Calculated properties

Within r²SCAN+rVV10, a lone Ir atom adsorbed on Al(111) with both in-plane lattice constants expanded by 1.5% (remark: the adatom is metastable, as it's lower once it enters or rearranges the surface; it's partly embedded in the top layer) is found to have a nearest-neighbor Al distance at the lowest-energy site of 2.30 Å, a height h at the preferred adsorption site, above the top atom of the clean surface of 0.80 Å and an abs(μ_spin) on the adatom (Hirshfeld, lowest site) of 0.00 Bohr magnetons.